First-principles data

DFT-HSE06 gives HgBeSiS4 (#82) a calculated band gap of 2.9 eV.

DFT-r2SCAN predicts that Y3Cu3O7 (Cm) has a calculated band gap of 0.7 eV.

DFT-r2SCAN gives Mo4Ir15P (#166) a calculated band gap of 0.0 eV.

DFT-r2SCAN gives UHf2N2 (R-3m) a calculated band gap of 0.0 eV.

DFT-HSE06 gives Li2Mo3Se4 (#148) a calculated band gap of 2.0 eV.

DFT-HSE06 predicts that NiMnI2 (#160) has a calculated band gap of 1.3 eV.

DFT-HSE06 gives LiLuO2 (#15) a calculated band gap of 5.9 eV.

r2SCAN+rVV10 gives CaBiO2Br (#11) a calculated band gap of 3.8 eV.

DFT-r2SCAN predicts that Cs2LiAs (#63) has a calculated band gap of 1.3 eV.

DFT-HSE06 gives LaTh2O4N (#160) a calculated band gap of 4.2 eV.

HSEsol gives RbHgAs (#194) a calculated band gap of 0.0 eV.

r2SCAN+U predicts that CsNiO3 (#194) has a calculated band gap of 0.0 eV.